Simulation summary

Q: What does PBE+D3(BJ) give for AuCu3O8 in Amm2 (at 2 GPa)?
A: The lattice constant a is 8.953 Å, the b is 2.905 Å, the c lattice constant is 9.725 Å, the crystallographic density Dx is 6.770 g/cm³, the nearest-neighbor distance averaged over all atoms is 1.918 Å and the minimum distance from O to its nearest neighbors is 1.879 Å.